DFT results

When Mg$_{3}$MnRh$_{3}$ (No. 166) is calculated with r2SCAN meta-GGA, the average Mg Bader charge is 1.55 e, the average Mn Bader charge is 0.62 e and the average Rh Bader charge is -1.76 e.
When CaIrZn3 (P4/nmm) is calculated with r2SCAN meta-GGA, the average Ca Bader charge is 1.45 e, the average Ir Bader charge is -1.54 e and the average Zn Bader charge is 0.03 e.
We ran r²SCAN+rVV10 on C20H13ClS (P-1) and found that its average C Bader charge is -0.04 e, its average H Bader charge is 0.06 e, its average S Bader charge is 0.14 e and its average Cl Bader charge is -0.26 e.
We ran r²SCAN+rVV10 on C$_{24}$H$_{20}$Cd$_{2}$Cl$_{2}$N$_{12}$O$_{2}$ (No. 2) and found that its average Cd Bader charge is 1.27 e, its average C Bader charge is 0.27 e, its average O Bader charge is -1.19 e, its average N Bader charge is -0.78 e, its average H Bader charge is 0.20 e and its average Cl Bader charge is -0.71 e.
When Ba2B12H12 (Fm-3) is calculated with r2SCAN meta-GGA, the average Ba Bader charge is 1.43 e, the average B Bader charge is 0.46 e and the average H Bader charge is -0.69 e.
When Rb2Au2SnS4 (P-1) is calculated with r²SCAN+rVV10, the average Rb Bader charge is 0.83 e, the average Au Bader charge is 0.03 e, the average Sn Bader charge is 1.58 e and the average S Bader charge is -0.83 e.
When TaNb$_{2}$W (No. 225) is calculated with r2SCAN meta-GGA, the average Ta Bader charge is 0.11 e, the average Nb Bader charge is 0.42 e and the average W Bader charge is -0.94 e.
When LaAg$_{2}$Al (No. 194) is calculated with r2SCAN meta-GGA, the average La Bader charge is 1.52 e, the average Ag Bader charge is -1.08 e and the average Al Bader charge is 0.64 e.
When Ba$_{2}$AlF$_{7}$ (No. 15) is calculated with r2SCAN meta-GGA, the average Ba Bader charge is 1.74 e, the average Al Bader charge is 2.62 e and the average F Bader charge is -0.87 e.
We ran r2SCAN meta-GGA on La12ZnAl3 (P4/mmm) and found that its average La Bader charge is 0.51 e, its average Zn Bader charge is -1.36 e and its average Al Bader charge is -1.58 e.
When Na$_{2}$C$_{6}$O$_{4}$Br$_{2}$·4H$_{2}$O (No. 2) is calculated with r²SCAN+rVV10, the average Na Bader charge is 0.90 e, the average H Bader charge is 0.62 e, the average C Bader charge is 0.58 e, the average O Bader charge is -1.24 e and the average Br Bader charge is -0.11 e.
We ran r2SCAN meta-GGA on TiAl$_{5}$ (No. 182) and found that its average Ti Bader charge is 0.90 e and its average Al Bader charge is -0.18 e.
We ran r2SCAN meta-GGA on Ba$_{2}$CdAmO$_{6}$ (No. 225) and found that its average Ba Bader charge is 1.61 e, its average Cd Bader charge is 1.36 e, its average Am Bader charge is 2.47 e and its average O Bader charge is -1.18 e.
When Sc$_{2}$Rh$_{2}$GaAl$_{3}$ (No. 8) is calculated with r2SCAN meta-GGA, the average Sc Bader charge is 1.58 e, the average Rh Bader charge is -3.10 e, the average Ga Bader charge is -0.44 e and the average Al Bader charge is 1.16 e.
When Y2IrB10 (Pbam) is calculated with r2SCAN meta-GGA, the average Y Bader charge is 1.95 e, the average Ir Bader charge is -0.73 e and the average B Bader charge is -0.32 e.
When LaIrSe$_{3}$ (No. 62) is calculated with r2SCAN meta-GGA, the average La Bader charge is 1.82 e, the average Ir Bader charge is 0.22 e and the average Se Bader charge is -0.68 e.
When Na$_{3}$TlBi$_{2}$Se$_{6}$ (No. 12) is calculated with r²SCAN+rVV10, the average Na Bader charge is 0.85 e, the average Tl Bader charge is 0.87 e, the average Bi Bader charge is 1.19 e and the average Se Bader charge is -0.97 e.
When VRuIr$_{6}$ (No. 123) is calculated with r2SCAN meta-GGA, the average V Bader charge is 1.38 e, the average Ru Bader charge is 0.38 e and the average Ir Bader charge is -0.29 e.
We ran r²SCAN+U on beta-BaV$_{2}$(P$_{2}$O$_{7}$)$_{2}$ and found that its average Ba Bader charge is 1.72 e, its average V Bader charge is 2.08 e, its average P Bader charge is 3.88 e and its average O Bader charge is -1.53 e.
We ran r2SCAN meta-GGA on Pt5Cu6 (P1) and found that its average Pt Bader charge is -0.39 e and its average Cu Bader charge is 0.33 e.
When Li$_{2}$SnSiS$_{4}$ (No. 8) is calculated with r2SCAN meta-GGA, the average Li Bader charge is 0.89 e, the average Sn Bader charge is 1.09 e, the average Si Bader charge is 2.70 e and the average S Bader charge is -1.39 e.
We ran r2SCAN meta-GGA on La2NiS (Cmcm) and found that its average La Bader charge is 1.37 e, its average Ni Bader charge is -1.18 e and its average S Bader charge is -1.57 e.
We ran r2SCAN meta-GGA on Sc$_{8}$CTe$_{3}$Se$_{3}$ (No. 166) and found that its average Sc Bader charge is 1.52 e, its average C Bader charge is -2.60 e, its average Te Bader charge is -1.48 e and its average Se Bader charge is -1.69 e.
When Hf$_{2}$Pd$_{4}$Au$_{3}$ (No. 12) is calculated with r2SCAN meta-GGA, the average Hf Bader charge is 1.88 e, the average Pd Bader charge is -0.46 e and the average Au Bader charge is -0.64 e.